First-principles data

MnFe2Ga3 (space group Cmmm) / HSE03 / calculated band gap E$_g$ 0.0 eV
La2AgCd3 (space group P-6m2), at 1.5 GPa / HSE06 / calculated band gap E$_g$ 0.0 eV